DFT results

* monoclinic MgCdSSe (Cm), (010) facet, 8.3 Å film: r2SCAN+D4 conduction band minimum below the vacuum level 3.62 eV
* tetragonal Ti2NiZn5 (I4/mmm), (100) facet, 9.6 Å film: r2SCAN (remark: doubtful) workfunction 4.11 eV
* orthorhombic NbVMo3 (Cmcm), (001) facet, 4.4 Å film: BEEF-vdW (remark: doubtful: it includes the strain energy of another functional's geometry) surface formation energy 2.73 J/m2
* tetragonal BaMnFeP2 (I-4m2): HSE06 magnetization M 1.37 μB per atom